| Crystal | Case | Theory | Remark | Reacting Ru-O distance at the transition state [Å] | Reacting Ru-C distance at the transition state [Å] |
|---|---|---|---|---|---|
| SiOCH model surface of methylated a-SiO2 (2.8 Si-CH3/nm², 1.4 OH/nm²) | reaction Ru(tmm)(CO)3 → Ru(tmm)(CO)2* + CO (Ru(tmm)(CO)3 = tricarbonyl(trimethylenemethane)ruthenium) at a full inhibitor layer of butyltrihydroxysilane (bound by Si(nBu)(OH)3 → SiC4H11O3* + H*; 2.8 per nm²), simulation cell cross-section 1.45 nm² | r²SCAN+rVV10 | a surface atom is drawn up, over an unknown barrier; an unconfirmed saddle; one patch of a glass that a learned potential made; the slab may have a lower form | 3.03 | 3.31 |